Calculated properties

Task: estimate the r2SCAN result for an O atom (neighbours Ga at 1.85 Å (which has 4 O), Zn at 1.92 Å (3 O), In at 2.05 Å (5 O), Zn at 2.49 Å (6 O); 2.87 Å from the defect) at an O vacancy holding one H (charge +1; as H on metal; the missing O was bonded to 1 In and 2 Zn; nearest metals Zn at 1.9 Å, Zn at 2.0 Å, In at 2.1 Å, In at 3.3 Å and Ga at 3.4 Å) in amorphous mixed oxide of indium, gallium and zinc in the atomic proportions 3:1:2 (remark: such values missed their lab check; a learned potential made the glass).
Answer: electric quadrupole coupling constant C_Q of the O-17 nucleus 4.24 MHz and asymmetry parameter of the nuclear quadrupole interaction 0.63

Task: estimate the RPBE result for Ru diffusion along the coincidence interface of Cu(111) with Ru(0001) (matched at 13:12 surface cells, rotated by 16.1°, Ru strained by -2.7% and -2.7%) (remark: the same calculation in r2SCAN missed its lab check; an idealized interface).
Answer: energy of Ru in the substitutional position above its ground-state configuration there 0.00 eV and ΔE(Ru_Cu–V_Cu) vs. the lowest-energy Ru configuration there 0.76 eV

Q: What does r2SCAN+rVV10 give for an orthorhombic (Pca2_1) ZrO2(111) ferroelectric capacitor with Re(0001) electrodes at zero bias (6 cation planes thick, hcp Re strained to fit the film, abrupt single-domain model, polarization counted from cubic fluorite, at the interface that the polarization points away from) (remark: not checked against measurements)?
A: The O(film)–Re(electrode) contacts per unit interface area is 10.9 per nm², the smallest interatomic separation between film-side O and electrode-side Re is 2.03 Å, the mean contact distance d(O_film–Re_electrode) is 2.24 Å, the Zr(film)–Re(electrode) contacts per unit interface area is 30.6 per nm², the smallest interatomic separation between film-side Zr and electrode-side Re is 3.04 Å and the mean contact distance d(Zr_film–Re_electrode) is 3.43 Å.

Q: What does r2SCAN+rVV10//rev-vdW-DF2 give for the ALD surface step NH3* + Br* → NH2* + HBr* on Mo(321) with 6.3 nm⁻² of preadsorbed Br (1.11 nm² cell) (remark: not checked against measurements; the layer rearranges into a higher form than its reference, and a lower one may exist)?
A: The ΔrE for separately adsorbed species is 1.42 eV.

Task: estimate the PBEsol result for the band of the bend of CH bonded to two C (mixed with the C-C stretch of CH bonded to two C; bend of CH bonded to two C and Si; the 4th highest in wavenumber of 7 such; one mode per cell) at the reacting site after the step Si-H* + CoCp2 → Si-C5H5* + CoH(C5H5) on H-passivated Si(100)-2×1 surface made up of H–Si–Si–H dimers (1.2 nm² cell) (remark: not checked against measurements; the product may have lower forms).
Answer: IR intensity per cell from the dynamic dipole normal to the surface 5.1 km/mol

Task: estimate the transition-state theory on HSE06//r2SCAN+rVV10 with r2SCAN+rVV10's prefactor result for a single Os adatom on monolayer MoSe2 (remark: the same calculation in r2SCAN+rVV10 missed its lab check on barriers; the adatom is metastable, as it's lower once it enters or rearranges the surface; assumes that the spin changes freely along the path).
Answer: hopping rate per path in the easiest direction at 25 °C 6.6e-06 s⁻¹, hopping rate per path in the easiest direction at 100 °C 0.033 s⁻¹, hopping rate per path in the easiest direction at 250 °C 560 s⁻¹ and hopping rate per path in the easiest direction at 400 °C 120000 s⁻¹

Q: What does B2GP-PLYP-D3(BJ)//ωB97X-D3(BJ) give for the gas-phase dissociative ionization e⁻ + Hf(NMe2) → Hf + NMe2⁺ (rearranged) + 2 e⁻ (remark: not checked against measurements; an atom's spin-orbit lowering may be too small)?
A: The thermodynamic threshold (T = 0 K) is 9.77 eV.

Task: estimate the r2SCAN result for the Mg–P complex (Mg(In)–P(In)) in InP (charge +1, Cs symmetry, local vibrational mode: the 9th highest of 12 found about its light atoms, in a phonon gap) (remark: further local modes may be missing).
Answer: kinetic energy distribution (KED) fraction for the Mg atom in the defect 0.27, greater of the fractional contributions to the mode kinetic energy from the 2 P neighbours 2.50 Å away from the Mg of the defect 0.12, lower of the kinetic energy distribution (KED) fractions for the 2 phosphorus atoms 2.50 Å from the defect's magnesium 0.09, mode kinetic energy fraction on the top contributor of 3 nearby In atoms 0.09, mode kinetic energy fraction on the 2nd-largest contributor of 3 nearby In atoms 0.07 and mode kinetic energy fraction on the 3rd-largest contributor of 3 nearby In atoms 0.06

Q: What does r2SCAN give for O on As's site next to interstitial H in zinc-blende GaAs (F-43m) (charge +2, Cs symmetry, local vibrational mode: the 5th highest of 5)?
A: The mode frequency (harmonic) is 307 cm⁻¹ and the harmonic vibrational frequency with ¹⁸O substituted for ¹⁶O at the defect O atom is 298 cm⁻¹.

Task: estimate the HSE06-D3(BJ)//r2SCAN+rVV10 result for the etch step (*N)(*O)2Si(NH2) + HF(g) + HF(g) → (*N)(*O)SiF(NH2) + *OH + HF(g) (HF breaking the Si-O back bond, with a second HF as the proton's relay) on amorphous Si2N2O with 1.7 NH2, 3.4 OH and 3.4 NH per nm² (at the Si that starts bonded to O at 1.63, O at 1.64, N at 1.71 and N at 1.72 Å, whose 1.63 Å bond breaks, 1.18 nm² cell) (remark: r2SCAN+rVV10 missed its lab check on barriers; a higher saddle may lie on the way; its edge-sharing tetrahedra may be unusually reactive; one patch of a glass that a learned potential made; one site of one small amorphous model; the surface is metastable, as it has a lower form).
Answer: Ea (from the adsorbed state) 1.21 eV, transition-state energy relative to the separated reactants -0.42 eV and Ea,rev (from adsorbed products) 0.52 eV

Task: estimate the r2SCAN result for GeTe (R3m) (polar rhombohedral structure, in compression along [10-10], other stresses relaxed) (remark: past the first instability in r2SCAN).
Answer: d(Ge–Te) of the most stretched bond at compressive strain εc = 10% 3.530 Å, d(Ge–Te) of the most stretched bond at compressive strain εc = 12% 3.702 Å, d(Ge–Te) of the most stretched bond at compressive strain εc = 14% 3.831 Å, d(Ge–Te) of the most stretched bond at compressive strain εc = 16% 3.944 Å, d(Ge–Te) of the most stretched bond at compressive strain εc = 18% 4.020 Å and d(Ge–Te) of the most stretched bond at compressive strain εc = 19% 3.946 Å

Task: estimate the harmonic transition-state theory on RPBE//rev-vdW-DF2 result for the reaction Ru(tmm)(CO)3* → Ru(CO)3* + tmm* on Al-terminated RuAl(100) precovered with 16.1 H per nm² (1.61 nm² cell, tmm: trimethylenemethane) (remark: DFT didn't follow the whole path; may be too fast, as any rise to the separated fragments isn't counted).
Answer: lg(k_fwd/s⁻¹) at 200 °C 12.4, lg(k_fwd/s⁻¹) at 300 °C 12.5, lg(k_fwd/s⁻¹) at 400 °C 12.5 and log10 of the reactive sticking probability at 300 °C, assuming no blocking by the layer -4.2

Q: What does rev-vdW-DF2 give for an ordered monolayer of the carboxylic acid C9H18O2 (R-COOH → RCOO* + ½ H2, R = octyl) on bare θ-TaN(0001), ending in Ta (4.48 molecules per nm², 1 per cell) (remark: a carboxylate has bent over, and binds through its carbon too)?
A: The total number of gauche linkages in the tails is 0 per cell, the avg. no. of bonds to substrate is 9 per molecule, the bond length ⟨r(O_mol–Ta_surf)⟩ is 2.29 Å and the bond length ⟨r(C_mol–Ta_surf)⟩ is 2.49 Å.

Q: What does DD-PBE0 on HSE06 geometries give for the Nb–Zr complex (Nb(Hf)–Zr(Hf)) in baddeleyite-type HfO2 (charge 0, spin 1/2, about C1 symmetry, nucleus: Nb with 7 O at 2.00 to 2.26 Å, part of the defect and with the most spin) (remark: transition-metal guests' couplings missed their lab check; much of the isotropic part may be the PAW potential's error; the PAW potential put a test molecule's isotropic part far off; the orbital term is left out, and may be large)?
A: The A_iso(⁹³Nb) is -240 MHz.

Q: What does LC-ωPBE-D3(BJ)/SMD//B3LYP-D4 give for the aqueous oxidation of the Ge-Ge bond of GeH2(OH)-GeH3 (a cluster model of germanium) by ClO⁻ (3 further explicit waters, etchant at 1 mol/L, multistep oxidation) (remark: this method missed its lab check; only the oxidant's O transfer was searched, and its Cl transfer may be much faster; ωB97M-V's barriers for Ge and SiGe are far above those from measured etch rates)?
A: The Gibbs free energy barrier at 25 °C (largest rise from the reactants or any preceding minimum) is 123.3 kJ mol⁻¹ and the log10 of the Eyring rate constant per bond (s⁻¹) at 25 °C and 1 M etchant is -8.8.

Task: estimate the r2SCAN result for Re on Al's site in InAlP2 (P-4m2).
Answer: d_min(Re–P), q = -1 2.31 Å and Re dopant offset from the lattice site at q = -1 0.09 Å

Q: What does r2SCAN ΔSCF on HSE06 geometries give for a Si atom (bonded to 3 O at 1.61 to 1.62 Å and 1 N at 1.73 Å; 2.1 Å from the defect's centre; 1.7 Å into the amorphous SiO2 from the interface) at an N dangling bond (backed by two Si) with added F (charge 0; 2.1 Å into the amorphous SiO2 from the interface) in a stack of nitrided SiO2 on Si(001) (remark: atoms' shifts narrowly missed their lab check; one small model of the interface; the frozen core made Si's shifts 12% too large in test molecules; includes this model's interface dipole)?
A: The BE(Si 2p) − mean BE(Si 2p inside defect-free Si) is 3.66 eV.

Task: estimate the r2SCAN+rVV10 result for rutile GeO2 with 1.9 substitutions per nm² (2 Br for one O) on its originally clean (110) facet (1.07 nm² cell) (remark: from a provisional projection; sensitive to the slab's thickness).
Answer: mean ICOHP of the intact Ge–O back bonds before modification, for surface Ge bonded to 1 Br of the added atoms -5.55 eV and ⟨ICOHP⟩ of intact Ge–O backbonds, after modification, surface Ge with 1 added Br -5.47 eV

Q: What does r2SCAN+rVV10 on rev-vdW-DF2 geometries give for an ordered monolayer of the phosphonic acid C11H26NO3P (R-PO(OH)2 → RPO3H* + ½ H2, R = 11-aminoundecyl) on clean Co(0001) single-crystal surface (remark: this kind of calculation missed its lab check)?
A: The surface density that minimises the energy per adsorbed molecule (3.17, 3.81 and 4.76 compared) is 3.81 molecules/nm².

Task: estimate the LAK on r2SCAN geometries result for an O atom (neighbours Ga at 1.82 Å (which has 3 O), Ga at 1.86 Å (4 O), Zn at 1.96 Å (4 O); 3.21 Å from the defect) at an O vacancy holding one H (charge 0; as H on metal; the missing O was bonded to 1 Ga and 2 Zn; nearest metals Zn at 1.8 Å, Zn at 2.1 Å, Zn at 2.7 Å, Ga at 2.7 Å and Zn at 2.8 Å) in a-GaZnO (Ga:Zn = 1:5) (remark: not checked against measurements; a learned potential made the glass; this form is never the stable one in HSE06).
Answer: ¹⁷O a_iso -57.4 MHz, smallest-magnitude principal value of the ¹⁷O hyperfine tensor -42.7 MHz, intermediate-magnitude principal value of the ¹⁷O hyperfine tensor -43.0 MHz and largest-magnitude principal value of the ¹⁷O hyperfine tensor -86.6 MHz

Q: What does HSE06 give for a Pb dopant on a Si site (Pb(Si)) in α-quartz SiO2 (charge -1, spin 1/2, about C1 symmetry, nucleus: O with 2 Si at 1.62 Å, 3.28 Å from the atom with the most spin)?
A: The p-projected spin magnetization within the atom's PAW sphere is 0.004 electrons.

Task: estimate the rev-vdW-DF2 result for an ordered monolayer of the phosphonic acid C12H11O3P (R-PO(OH)2 → RPO3H* + H*, R = biphenyl-4-yl, H* on a surface anion) on bare GaN(10-10) (3.04 molecules per nm², 1 per cell) (remark: this kind of calculation missed its lab check; protons moved, so the layer isn't quite the equation's product).
Answer: monolayer thickness (top atom of the uncoated surface to top atom of the molecules, excluding H) 9.0 Å

Q: What does rev-vdW-DF2 give for Fe_6 supported on β-Si3N4 (10-10) with 4.5 NH2 per nm² and 4.5 NH per nm² (unreacted with the surface) (remark: the same calculation in r2SCAN+rVV10 missed its lab check; the flat form isn't level)?
A: The heaped or upright form energy, taken relative to the flat-lying form is -2.77 eV.

Q: What does r2SCAN give for an O atom (bonded to 1 In and 2 Ga; 3.78 Å from the defect) at interstitial H (charge -1; as H on metal; nearest metals In at 1.9 Å, Ga at 1.9 Å, Zn at 2.0 Å, Ga at 3.1 Å and Ga at 3.3 Å) in amorphous mixed oxide of indium, gallium and zinc in the atomic proportions 1:3:2 (remark: not checked against measurements; a learned potential made the glass; usually not the lowest form at this charge; without the cell's charged background, about 0.2 eV higher per unit of positive charge; with the core hole its sign may differ)?
A: The O 1s BE shift (initial state only) vs. mean O BE of the defect-free film is -0.09 eV and the change in the atom's initial-state O 1s binding energy on introducing the defect is -0.16 eV.

Q: What does HSE06 on r2SCAN geometries give for an O atom (bonded to 2 Ga and 2 Zn; to 2 Ga and 1 Zn without the defect; 2.05 Å from the defect) at an O vacancy (charge +2; the missing O was bonded to 2 Ga and 1 Zn; nearest metals Ga at 1.7 Å, Ga at 2.0 Å, Zn at 2.3 Å, Ga at 2.6 Å and Ga at 2.7 Å) in a-GaZnO (Ga:Zn = 1:1) (remark: such values missed their lab check; a learned potential made the glass)?
A: The electric quadrupole coupling constant C_Q of the O-17 nucleus is -2.81 MHz.

Q: What does PBEsol ΔSCF on r2SCAN geometries give for an Ag dopant on a Ga site (Ag(Ga)) in CuAu-I ordered InGaAs2 (P-4m2, No. 115) (In and Ga in alternate (001) planes (the real alloy is mostly random), charge -2, atom: As with 1 Ga at 2.41 Å, 1 Ag at 2.55 Å and 2 In at 2.58 Å, 2.5 Å from the defect) (remark: such values missed their lab check; one k-point can split like atoms by about 0.3 eV)?
A: The As 3d core-level shift (CLS) referenced to the ideal bulk crystal is -0.80 eV.

Task: estimate the r2SCAN+rVV10 result for one NO molecule in TiSi2O6 in the amorphous state (at one cell's lowest site, centred 2.58 Å from the nearest atom of the undisturbed glass, closest contact N to Ti 2.45 Å) (remark: not checked against measurements; a learned potential made the glass; the search can miss sites where the gas takes an electron or reacts).
Answer: E(host + dissolved gas) − E(host) − E(free gas) -0.50 eV and change in zero-point energy on dissolution 0.05 eV

Q: What does G0W0@ωB97X-D3(BJ)//ωB97X-D3(BJ) give for gaseous TaF4(NH2) (name: amidotetrafluorotantalum) (remark: not checked against measurements)?
A: The electron binding energy of occupied level 7, numbered downward from the highest with degenerate levels taken together is 16.2 eV, the electron binding energy of occupied level 8, numbered downward from the highest with degenerate levels taken together is 16.4 eV, the electron binding energy of occupied level 9, numbered downward from the highest with degenerate levels taken together is 16.9 eV, the electron binding energy of occupied level 10, numbered downward from the highest with degenerate levels taken together is 17.0 eV, the electron binding energy of occupied level 11, numbered downward from the highest with degenerate levels taken together is 17.6 eV and the electron binding energy of occupied level 12, numbered downward from the highest with degenerate levels taken together is 18.2 eV.

Task: estimate the r2SCAN+rVV10 result for C5H5N/bare GaP(110) (coverage 0.80 per nm², intact).
Answer: d_min(N_ads-Ga_surf) 2.08 Å

Task: estimate the rev-vdW-DF2//r2SCAN+rVV10 result for the reaction InMe3 → InMe2* + Me* (dissociative adsorption) on uncovered TiN(100) surface (1.16 nm² cell) (remark: not checked against measurements).
Answer: binding energy before reaction (negative if bound) -1.13 eV, reaction energy from separated reactants to product -0.56 eV and best-site reaction energy, separated reactants to product (best of the sites found) -0.76 eV

Q: What does r2SCAN molecular dynamics give for the recoil ejection of SiH from the surface of 2×1 reconstructed Si0.5Ge0.5(100) surface, each dimer atom bearing one H, with O added at a density of 6.5 per square nanometre (kick along the outward normal to the group SiH as a whole, which has 3 Si-O bonds to the surface and whose Si lies 1.21 Å below the highest atom, 1.22 nm² cell at 0 K, one trajectory after a recoil of 19.42 eV, the departing fragment being the kicked atoms with any ligands that hung on them, less any that have broken away)?
A: The kinetic energy associated with the fragment's normal velocity at 4.81 fs is 16.83 eV, the kinetic energy associated with the fragment's normal velocity at 9.77 fs is 12.07 eV, the kinetic energy associated with the fragment's normal velocity at 16.8 fs is 6.50 eV, the kinetic energy associated with the fragment's normal velocity at 25.07 fs is 2.72 eV and the kinetic energy associated with the fragment's normal velocity at 47.26 fs is 0.74 eV.

Q: What does LAK on r2SCAN geometries give for an O atom (bonded to 2 In and 1 Ga; 3.99 Å from the defect) at an O vacancy (charge +2; the missing O was bonded to 2 In and 2 Ga; nearest metals Ga at 2.0 Å, Ga at 2.1 Å, In at 2.4 Å, In at 2.5 Å and Ga at 3.2 Å) in a-InGaO (In:Ga = 1:1) (remark: such values missed their lab check; a learned potential made the glass)?
A: The electric quadrupole coupling constant C_Q of the O-17 nucleus is 3.94 MHz.